{"formula": "HZO", "sg": "Pc", "case": "Sc-Y pair (Sc_Hf–Y_Hf), polar orthorhombic phase, Hf and Zr in alternate (001) planes, charge -1, spin 1/2, about C1 symmetry, nucleus: Zr with 7 O at 2.04 to 2.24 Å, 2.14 Å from the atom with the most spin", "xc": "HSE", "remark": "this charge is never the stable one; the isotropic part is numerically unsure by about 3 MHz; the isotropic part lacks core polarization", "isotropic ⁹¹Zr hyperfine coupling a [MHz]": 7.45}
{"formula": "baddeleyite (zirconium dioxide)", "case": "Nb-vacancy pair (Nb_Zr–V_O), charge -2, spin 1/2, on the O site with 4 Zr at a mean 2.21 Å, about C1 symmetry, nucleus: Zr with 6 O at 2.02 to 2.35 Å, 3.13 Å from the atom with the most spin", "xc": "r²SCAN on HSE06 geometries", "remark": "hardly checked against measurements for such a metal; the isotropic part is numerically unsure by about 3 MHz; the isotropic part lacks core polarization; in a test radical the isotropic part was over 25% off the all-electron value", "isotropic ⁹¹Zr hyperfine coupling a [MHz]": 9.79}